Simulation summary

Crystal; Symmetry; System; Theory; Result; measured
rhombohedral CaTi(BO3)2; #148; temperature: 300; DFT (r2SCAN); lattice thermal conductivity along c at 300 K by the Boltzmann equation in r2SCAN 6.38 W/(m K); -
CuAlTe2; I-42d; temperature: 300; DFT-PBEsol; "lattice thermal conductivity in its best direction at 300 K by the Boltzmann equation in PBEsol 11.77 W/(m K); mean lattice thermal conductivity with one isotope of each element at 300 K by the Boltzmann equation in PBEsol 11.99 W/(m K); share of the heat-carrying phonons' scattering that is by four-phonon collisions at 300 K by the Boltzmann equation in PBEsol 18.7 %; free path beyond which half of the heat is carried at 300 K by the Boltzmann equation in PBEsol 266.4 nm; lattice thermal conductivity along a at 300 K by the Boltzmann equation in PBEsol 11.77 W/(m K); lattice thermal conductivity along b at 300 K by the Boltzmann equation in PBEsol 11.77 W/(m K)"; thermal conductivity 0.0325 W/(cm K) (chalcopyrite)
triclinic BaGa2SiSe6; #1; -; r2SCANh; volume 26.9 Å³ per atom; -
cubic BeTe (beryllium telluride); #216; -; Boltzmann equation in r2SCAN; "share of the lattice thermal conductivity that is tunnelling between modes at 300 K by the Boltzmann equation in r2SCAN 0.23 %; ratio of the best direction's lattice thermal conductivity to the worst's at 300 K by the Boltzmann equation in r2SCAN 1.00; lattice thermal conductivity in its worst direction at 300 K by the Boltzmann equation in r2SCAN 77.55 W/(m K); mean width of the phonons, as a share of their frequency, at 300 K by the Boltzmann equation in r2SCAN 0.23 %; mean lattice thermal conductivity at 300 K by the Boltzmann equation in r2SCAN 77.55 W/(m K); mean lattice thermal conductivity in r2SCAN at 300 K in grains of 20 nm 8.67 W/(m K)"; -
RbC6; P63/mmc; -; DFT (r2SCAN); formation energy -0.05 eV per atom; -
HfNb3C4; Pm-3m; -; DFT (r2SCAN); net magnetic moment 0.00 μB per atom; -
tetragonal Mg4Ni; #87; -; r2SCAN+rVV10, for the best-conducting or the mean polarisation; energy of the lowest plasmon for the best-conducting or the mean polarisation 11.65 eV; -
orthorhombic ZrTa3C4; #65; -; DFT (r2SCAN); bulk modulus 312 GPa; -